Calculated properties

When Ca on Hf's site next to interstitial Li in monoclinic HfO2 (P21/c) (charge 0, spin 1/2, about C1 symmetry, nucleus: O with 2 Hf at 2.07 to 2.12 Å, 1 O at 2.29 Å and 1 Ca at 2.36 Å, with the most spin) is calculated with HSE06 hybrid DFT (remark: this charge is never the stable one), the ¹⁷O isotropic hyperfine coupling constant is -61.3 MHz, the electron–nuclear dipolar coupling constant T for ¹⁷O (A∥ = A<sub>iso</sub> + 2T) is -91.3 MHz, the ¹⁷O quadrupole coupling constant is -10.2 MHz, the quadrupole asymmetry parameter is 0.38, the spin density integrated over the atom's Voronoi cell is 0.582 electrons and the site-projected net spin of s character (PAW sphere) is 0.012 electrons.

When Ga on Si's site next to interstitial Mn in diamond cubic Si (Fd-3m) (charge 0, spin 2, about Cs symmetry, nucleus: Ga with 4 Si at 2.34 to 2.47 Å and 1 Mn at 2.49 Å, part of the defect, 2.49 Å from the atom with the most spin) is calculated with HSE06 hybrid DFT, the spin density integrated over the atom's Voronoi cell is 0.041 electrons, the site-projected net spin of s character (PAW sphere) is -0.005 electrons, the net p-electron spin within the atom's projector augmented-wave sphere is 0.028 electrons and the atomic d spin population ρ<sub>d</sub> (PAW sphere) is 0.007 electrons.

We ran r2SCAN meta-GGA on an O atom (of a hydroxyl; neighbours Zn at 2.01 Å (which has 5 O), Zn at 2.09 Å (6 O), Zn at 2.40 Å (6 O); H at 0.965 Å; 0.97 Å from the defect) at interstitial H (charge -1; as a hydroxyl; nearest metals Zn at 2.4 Å, Zn at 2.6 Å, Ga at 2.7 Å, In at 2.7 Å and In at 3.0 Å) in amorphous In-Ga-Zn-O (In:Ga:Zn = 3:2:1) (remark: such values missed their lab check; a learned potential made the glass; metals trap two of the electrons, and in HSE06 such forms are almost never as stable as charge +1; includes a lasting rearrangement of the glass) and found that its ¹⁷O quadrupole coupling constant (C_Q) is -6.44 MHz and its η (EFG) is 0.29.

When an In atom (with a share of the trapped electrons; neighbours O at 2.23, 2.23, 2.25 and 2.41 Å; nearest metal In at 2.98 Å; 1.84 Å from the defect) at an O vacancy holding one H (charge -1; as H on metal; the missing O was bonded to 3 In; nearest metals In at 1.7 Å, In at 1.8 Å, In at 2.2 Å, Zn at 3.1 Å and In at 3.2 Å) in amorphous InGaZnO<sub>4</sub> (a-InGaZnO<sub>4</sub>) is calculated with HSE06 on r2SCAN geometries (remark: such values missed their lab check, which had only other elements; a learned potential made the glass; it may ionize in a larger cell; metals trap two of the electrons, and in HSE06 such forms are almost never as stable as charge +1; the sign means little, as η is near 1), the C_Q (e²qQ/h) of ¹¹⁵In is -137 MHz and the η (EFG) is 0.87.

When gaseous NiH(dmap) (name: (1-dimethylamino-2-propoxo)hydridonickel) is calculated with ωB97M-V//ωB97X-D3(BJ) (remark: not checked against measurements; the ion is at best metastable), the adiabatic IP is 8.01 eV.

When the reaction Si2H6* → SiH3SiH2* + H* on Si-terminated tetragonal MoSi2(112) precovered with 6.5 Br per nm² (1.24 nm² cell) is calculated with harmonic transition-state theory on r2SCAN+rVV10//rev-vdW-DF2 (remark: the same calculation in rev-vdW-DF2 missed its lab check on clean surfaces' barriers; the layer has a lower arrangement that the search missed; the surface itself rearranges), the log10 of the probability of reaction per impinging gas molecule at 300 °C, provided the layer does not block it is -8.6.

When the aqueous In(OH)<sub>2</sub>(H<sub>2</sub>O)-NHIn(OH)<sub>2</sub>(H<sub>2</sub>O) + HF<sub>2</sub>⁻ reaction (In–N cleavage, InN cluster model) (3 further explicit waters, etchant at 1 mol/L, a path on which the metal first binds the new group) is calculated with ωB97M-V/SMD//B3LYP-D4 (remark: this method missed its lab check; includes the metal's uptake of water; the metal may hold too few waters; forms with a further bridge, which can be much lower, were left out), the TS2 electronic energy referenced to the free reactants (In-F bond-forming step) is -130.7 kJ mol⁻¹.

When the reaction Si(OH)<sub>3</sub>(OBF(OH)) + H<sub>2</sub>O<sub>2</sub> → BF(OH)(OOH) + Si(OH)<sub>4</sub> in aqueous solution (undissociated molecules at 1 mol/L in pure water, no explicit solvent) is calculated with DLPNO-CCSD(T)/CBS//B3LYP-D4 plus ωB97M-V/SMD solvation (remark: checked against only a few measurements), the free-energy change ΔG from reactants to products at 25 °C is 10.3 kJ mol⁻¹.

We ran DD-PBE0 on HSE06 geometries on an iron-for-aluminum substitution (Fe<sub>Al</sub>) in wurtzite aluminium nitride (P6<sub>3</sub>mc) (charge +1, spin 2, about C3v symmetry, nucleus: Al with 4 N at 1.89 Å, 5.01 Å from the atom with the most spin) (remark: the isotropic part lacks core polarization) and found that its a<sub>iso</sub>(²⁷Al) is -0.86 MHz and its b(²⁷Al) = (A<sub>∥</sub> − A<sub>iso</sub>)/2 is 0.11 MHz.

We ran PBEsol ΔSCF on r2SCAN+rVV10 geometries on a C atom (in a molecule with no bond to the surface; bonded to H and 2 C; one of 4 alike) of intact adsorbed benzotriazole on (0001) face of beta-Si<sub>3</sub>N<sub>4</sub> bearing 6.0 NH<sub>2</sub> and 6.0 NH species per square nanometre (coverage 0.67 per nm²) (remark: its lab check passed, but had no case like this) and found that its BE(C 1s) relative to E<sub>vac</sub> of the surface prior to adsorption (single-line experimental calibration) is 289.14 eV.

We ran r2SCAN+rVV10 on the band of the Si-O stretch of OH bonded to Si (mixed with the bend of OH bonded to Si; motion of the slab's own bonds; the lower in wavenumber of 2 such; one mode per cell) at the reacting site before the step O-MoCl4* + N2H4 → O-MoCl3(NHNH2)* + HCl (earlier: MoCl5 binds at O-H and loses Cl as HCl) on Q³ α-cristobalite SiO<sub>2</sub>(101) surface (4.9 SiOH nm⁻²) (1.6 nm² cell) and found that its d<sub>avg</sub> of the bonds involved in the stretching mode is 1.624 Å, its Cartesian interatomic force constant along the bond is 27.0 eV/Å² and its contrib. of named motion to band is 44 %.

When the manganese-vacancy pair (Mn<sub>Ga</sub>–Vac<sub>Ga</sub>) in wurtzite gallium mononitride (charge +2, spin 5/2, about Cs symmetry, nucleus: Ga with 4 N at 1.93 to 1.94 Å, 5.57 Å from the atom with the most spin, mean of 2 alike) is calculated with r2SCAN on HSE06 geometries (remark: a state with opposed spins is lower; the ground state is unsure), the ⁶⁹Ga nuclear quadrupole coupling eQV_zz/h is 11.2 MHz and the spin density integrated over the atom's Voronoi cell is -0.006 electrons.

When the elementary step *NO → *N + *O on Pt(111) is calculated with RPBE//rev-vdW-DF2, the activation energy from the adsorbed reactant is 2.31 eV.

When a surface O atom (bonded to 3 Mo, and to Ti of the adsorbate; 0.1 Å above the adsorbate-free surface's top heavy atom; one of 2 alike) beside reacted Ti(OiPr)4 (split into C9H21O3Ti (on Mo and O) and C3H7O (on Mo)) on p(2×1)-O/Mo(110) (0.5 ML, threefold hollow) (coverage 0.55 per nm²) is calculated with r2SCAN on r2SCAN+rVV10 geometries (remark: other products may be lower), the initial-state Bader charge of O (no core hole) is -1.18 e, the final-state partial charge on O from Bader analysis, including the charge of the core hole is -0.80 e and the initial-state O 1s CLS range over like atoms (max − min) is 0.14 eV.

We ran rev-vdW-DF2//r2SCAN+rVV10 on the reaction N2H4 → NHNH2* + H* (dissociative adsorption) on clean ZnO(10-10) surface (wurtzite, B4) (1.34 nm² cell) (remark: r2SCAN+rVV10 missed its lab check on barriers; a lower path may exist) and found that its E<sub>a</sub> from the adsorbed state is 0.71 eV, its transition-state energy relative to the separated reactants is -1.12 eV and its reverse barrier is 0.43 eV.

When Rh(cod) adsorbed on Rh(100) (cod: 1,5-cyclooctadiene) is calculated with RPBE//rev-vdW-DF2 (remark: the same calculation in rev-vdW-DF2 missed its lab check), the formation energy relative to Rh(s), CH<sub>4</sub>(g) and H<sub>2</sub>(g) is 8.60 eV.